First-principles data

[RPBE] AgInV₂O₇(101) surface (space group #5), slab: large: RPBE-calculated adsorption energy E_ads for OH = 1.08 eV